[rev-vdW-DF2] tin atom replacing molybdenum in a free-standing 2H-MoSe2 monolayer (remark: not checked against measurements): formation energy when neutral (from α-Sn and bcc Mo) = 4.35 eV
[LAK] NiRhP (space group P-62m, hexagonal), r2SCAN structure: ballistic conductance per area (across the (0001) plane) = 0.394 ×10¹⁵ S/m², ballistic conductance per area (across the (10-10) plane) = 0.400 ×10¹⁵ S/m², ballistic conductance per area (across the (11-20) plane) = 0.402 ×10¹⁵ S/m², ballistic conductance per area (across the (10-11) plane) = 0.396 ×10¹⁵ S/m²
[HSE06] B4 ZnO, interstitial hydrogen atom (H_{i}), charge +1 (remark: its small supercell probably lowers the symmetry; rough, as an atom is too loosely held to be harmonic): stretching force constant between H and O (the nearest O) = 50.9 eV/Å², stretching force constant between H and Zn (the nearest Zn) = 1.0 eV/Å², stretching force constant between H and Zn (the 2nd to 4th nearest Zn) = 1.0 eV/Å²
[rev-vdW-DF2] CH3OH* → CH3O* + H* on Cp-precovered Mo(110) (2.3 Cp/nm²), 1.75 nm² cell (remark: this method missed its lab check on clean surfaces' barriers; the barrier may be too high, as the path starts above the reactants' lowest state; any barrier to entering the layer is left out): energy of the transition state relative to the gas-phase reactant = -0.34 eV
[LAK on r2SCAN geometries] amorphous multicomponent oxide with In, Ga and Zn cations in a mole ratio of 10:1:1, O atom (bonded to 2 In and 1 Ga; 2.78 Å from the defect) at interstitial H (charge +1; as a hydroxyl; nearest metals In at 2.6 Å, In at 2.6 Å, In at 3.0 Å, In at 3.1 Å and In at 3.2 Å) (remark: such values missed their lab check; a learned potential made the glass; includes a lasting rearrangement of the glass): quadrupole coupling C_Q of ¹⁷O = 4.32 MHz
[harmonic transition-state theory on rev-vdW-DF2] CH2NH* → CH2* + NH* on Al/Ni-terminated NiAl(110) (remark: this method missed its lab check on barriers): log10 of the forward rate constant in s⁻¹ (200 °C) = 3.7, log10 of the forward rate constant in s⁻¹ (300 °C) = 5.5, log10 of the forward rate constant in s⁻¹ (400 °C) = 6.7, log10 of the backward rate constant in s⁻¹ (300 °C, per site at unit coverages) = 3.4, log10 of the reaction probability per collision from the gas (300 °C) = -2.5
[transition-state theory on rev-vdW-DF2//r2SCAN+rVV10 (no better than guessing on published processes)] bare TiN(100) versus hydroxylated monoclinic ZrO2(-111), with 4.5 bridging OH per nm², initial uptake of tetrakis(dimethylamido)zirconium after the inhibitor bis(dimethylamino)dimethylsilane (100 Pa; a full layer wherever it stays), precursor at 10 Pa (remark: this method missed its lab check on sticking probabilities; first steps on ideal surfaces, not a film's selectivity; this approach missed its lab check on selectivity; uptake on TiN(100) is rough; uptake on ZrO2 may be too low): log10 of the uptake rate on TiN(100) over that on ZrO2 (150 °C) = 56.0
[r2SCAN+rVV10] amorphous Si3N4 with surface densities of 4.3 NH2 and 4.3 NH per nm², tetrakis(dimethylamido)hafnium adsorbed on a full inhibitor layer of butylamine (bound by BuNH2 → C4H11N*; 1.7 per nm²), 1.16 nm² cell (remark: not checked against measurements; one patch of a glass that a learned potential made; the reference layer relaxed to a lower form; the slab has a lower form): molecular adsorption energy (negative if bound) = -1.21 eV
[ωB97M-V/C-PCM//B3LYP-D4] water-induced Si–O bond scission in aqueous SiF3-OSi(OH)2F (a molecular model of SiO2), 3 further explicit waters, in pure water, associative path (remark: this method missed its lab check): Gibbs energy of the fourth transition state relative to the separated reactants (Si-O breaks, 25 °C) = 25.4 kJ/mol, Gibbs energy of the product complex relative to the separated reactants (25 °C) = 26.5 kJ/mol
[HSE06] cubic BAs (space group F-43m), Li migration by the interstitial mechanism, path: the lowest for long-range travel, charge +1 (remark: not checked against measurements): migration barrier = 1.42 eV, migration volume (positive if pressure raises the barrier) = 2.7 Å³, slope of the migration barrier with tensile biaxial strain in the (001) plane = -37 meV/%, slope of the migration barrier with tensile strain under uniaxial stress along [110] (minimum over orientations) = -42 meV/%, slope of the migration barrier with tensile strain under uniaxial stress along [110] (maximum over orientations) = 5 meV/%
[r2SCAN+rVV10//rev-vdW-DF2] elementary step SiICH3* + * → CH3* + SiI* on Si-terminated TaSi2(10-12) (remark: not checked against measurements): reaction energy (each species adsorbed separately) = -0.56 eV
[PBEsol] hcp Ru Σ7 (0001) twist grain boundary containing Al, one solute atom per 1.33 nm² (remark: only its sign in r2SCAN was checked against measurements): Rice-Wang change in the work of separation per solute atom (negative if embrittling) (solute at its most stable site on either fracture surface) = -0.60 eV